First-principles data

Within PBE0-D3(BJ)/SMD//B3LYP-D4, Si-C bond oxidation of Si(OH)2F-CH2SiH3 (cluster model for SiC or SiCO) by aqueous H2O2/F⁻ (3 additional explicit water molecules, 1 M preassociated etchant, stepwise oxidation) (remark: this method missed its lab check; the change with temperature is unreliable) is found to have a log10 of the Eyring rate per bond in s⁻¹ (80 °C, 1 mol/L of preassociated etchant) of -7.3.
Within PBE0-D3(BJ)/SMD//B3LYP-D4, the Si-Si bond of SiH-Si at a corner of an H-terminated ten-atom silicon cluster (a (111) surface model), oxidized by the ClO⁻ anion in water (1 M etchant, +3 explicit H2O, multi-step oxidation) (remark: this method missed its lab check; the change with temperature is unreliable; only the oxidant's O transfer was searched, and its Cl transfer may be much faster) is found to have a log10 of the Eyring rate per bond in s⁻¹ (80 °C, 1 mol/L of etchant) of 3.6.
the aqueous oxidation of the Si-Si bond of SiH(OSiH3)2-SiH3 (a cluster model of silicon's native oxide) by H2O2 with F⁻ (3 additional explicit water molecules, 1 M preassociated etchant, stepwise oxidation) was studied in LC-ωPBE-D3(BJ)/SMD//B3LYP-D4 (remark: this method missed its lab check; the change with temperature is unreliable), where its log10 of the Eyring rate per bond in s⁻¹ (80 °C, 1 mol/L of preassociated etchant) equals -3.3.
HF2⁻ attack on a Zr(OH)F2-OZr(OH)3 cluster representing ZrO2 with Zr–O bond rupture in aqueous medium (3 additional explicit water molecules, 1 M etchant, pathway in which the metal first binds the incoming group) was studied in ωB97M-V/C-PCM//B3LYP-D4 (remark: this method missed its lab check; the change with temperature is unreliable; the metal has fewer neighbors than in many solids, so may react far more easily than its film; the metal may hold too few waters; ωB97M-V's barriers on metals are below measured ones; forms with a further bridge, which can be much lower, were left out), where its log10 of the Eyring rate per bond in s⁻¹ (80 °C, 1 mol/L of etchant) equals 6.4.